{"formula": "RbK3Au2P2", "sg": "Pm", "case": "neutral P vacancy (site 1 of 2), 32-atom cell, from the pure elements", "xc": "r²SCAN", "ΔE_f [eV]": 2.98}
{"formula": "HfZr3P4", "sg": "P3m1", "case": "neutral P vacancy (site 2 of 4), 32-atom cell, from the pure elements", "xc": "r²SCAN+D3(BJ)", "ΔE_f [eV]": 4.23}
{"formula": "NaLuRuH6", "sg": "F-43m", "case": "neutral He at an interstitial site, 36-atom supercell, referenced to the pure elements", "xc": "MACE-MPA-0+D3(BJ) (machine-learned potential)", "ΔE_f [eV]": 0.44}
{"formula": "CoNi2Sb", "sg": "P4/mmm", "case": "neutral vacant Co site, 32-atom supercell, referenced to the pure elements", "xc": "r²SCAN", "ΔE_f [eV]": 0.05}
{"formula": "TiAl2", "sg": "Pmmn", "case": "neutral H interstitial, 24-atom cell, Al-rich", "xc": "MACE-MPA-0 (machine-learned potential)", "ΔE_f [eV]": -0.63}
{"formula": "Cd5ZnS3Te3", "sg": "Cm", "case": "neutral Cd interstitial, 36-atom supercell, referenced to the pure elements", "xc": "HSE06", "remark": "doubtful: it includes the strain energy of another functional's geometry", "ΔE_f [eV]": 2.39}
{"formula": "Ga5Al2Sb7", "sg": "R3m", "case": "neutral Al-on-Sb antisite (site 6 of 7), 42-atom cell, from the pure elements", "xc": "SevenNet-0 (machine-learned potential)", "ΔE_f [eV]": 0.98}
{"formula": "Hf3ZrS7Te", "sg": "Pm", "case": "neutral S interstitial, 24-atom cell, from the pure elements", "xc": "rVV10", "ΔE_f [eV]": 0.77}